Calculated properties

According to r²SCAN, a Zn atom (bonded to 4 O; 3.82 Å from the defect) at interstitial H (charge -1; as H on metal; nearest metals Zn at 1.9 Å, In at 1.9 Å, In at 2.1 Å, In at 3.2 Å and In at 3.3 Å) in amorphous In-Ga-Zn-O (In:Ga:Zn = 2:2:1) (remark: not checked against measurements; a learned potential made the glass; usually not the lowest form at this charge; without the cell's charged background, about 0.2 eV higher per unit of positive charge; with the core hole its sign may differ) has a Zn 1s binding energy shift in the initial-state approximation, relative to the Zn mean in the pristine film of -0.35 eV and a Zn 1s binding energy shift without final-state effects, relative to the same atom in the absence of the defect of 0.02 eV.